Compound; Symmetry; Case; Method; Exfoliation energy in HSE06 without a dispersion term [meV/Å²]
PbSnS2; Pmc2_1, #26; scheme: MBD-FI, parts: layers; HSE06 without dispersion (on r2SCAN+rVV10's structures); 11.7
Zr(HPO3)2; P-3m1, #164; scheme: MBD-FI, parts: layers; HSE06 without dispersion (on r2SCAN+D4's structures); -4.1
IrNb9S20; P-1; scheme: MBD-FI, parts: layers; HSE06 without dispersion (on r2SCAN+rVV10's structures); -3.6
Fe2VSe3; P21/m; scheme: MBD-FI, parts: layers; HSE06 without dispersion (on r2SCAN+rVV10's structures); -3.0
CrOF; Pmmn, #59; scheme: MBD-FI, parts: layers; HSE06 without dispersion (on r2SCAN+U+rVV10's structures); -3.8
TaBSe; R-3m; scheme: MBD-FI, parts: layers; HSE06 without dispersion (on r2SCAN+D4's structures); -1.4
BiInSe3; R3m, #160; scheme: MBD-FI, parts: layers; HSE06 without dispersion (on r2SCAN's structures); 0.9
CrTe5; P2/m, #10; scheme: MBD-FI, parts: layers; HSE06 without dispersion (on r2SCAN+rVV10's structures); 2.5
monoclinic As2Se3; P21/c; scheme: MBD, parts: layers; HSE06 without dispersion (on r2SCAN+D4's structures); 0.0
VOBr; Pmmn, #59; scheme: MBD-FI, parts: layers; HSE06 without dispersion (on r2SCAN+U+rVV10's structures); -2.6
ZrMo2O8; P-3m1, #164; scheme: MBD-FI, parts: layers; the tool for HSE06 with many-body dispersion; 3.9
LiI·H2O; Pmma; scheme: MBD-FI, parts: layers; HSE06 without dispersion (on r2SCAN+rVV10's structures); 18.1
NbTe2; P-6m2, #187; scheme: MBD-FI, parts: layers; the tool for HSE06 with many-body dispersion; 3.7
Ca3Cu2Pb2P4; P-3m1, #164; scheme: MBD-FI, parts: layers; the tool for HSE06 with many-body dispersion; 3.8
Mg2Ga2SeS4; P-3m1, #164; scheme: MBD-FI, parts: layers; HSE06 without dispersion (on r2SCAN+rVV10's structures); -1.8
Al2Si4O10(O2); P-1, #2; scheme: MBD-FI, parts: layers; HSE06 without dispersion (on r2SCAN+rVV10's structures); -3.0
tetradymite (Bi2Te2S); R-3m; scheme: MBD-FI, parts: layers; HSE06 without dispersion (on r2SCAN+D4's structures); 1.0
PbBiS2F; P4/nmm, #129; scheme: MBD-FI, parts: layers; HSE06 without dispersion (on r2SCAN+rVV10's structures); 13.6
CrTiTe4; C2/m, #12; scheme: MBD-FI, parts: layers; HSE06 without dispersion (on r2SCAN+rVV10's structures); -0.5
CuAlP2S6; R3, #146; scheme: MBD-FI, parts: layers; HSE06 without dispersion (on r2SCAN+D4's structures); -1.7
Sb2Si3O9; P63/m; scheme: MBD-FI, parts: layers; HSE06 without dispersion (on r2SCAN+D4's structures); 14.9
Pd(IO3)2; Pbca, #61; scheme: MBD-FI, parts: layers; HSE06 without dispersion (on r2SCAN+rVV10's structures); 16.7
TiS3; P21/m; scheme: MBD-FI, parts: layers; the tool for HSE06 with many-body dispersion; -2.9
AsO2; Pnma, #62; scheme: MBD-FI, parts: layers; HSE06 without dispersion (on r2SCAN+D4's structures); 28.7
NbPdTe2; P21/c; scheme: MBD-FI, parts: layers; HSE06 without dispersion (on r2SCAN+rVV10's structures); 1.9
rhombohedral CrCl3; R-3, #148; scheme: MBD-FI, parts: layers; HSE06 without dispersion (on r2SCAN+U+rVV10's structures); -2.8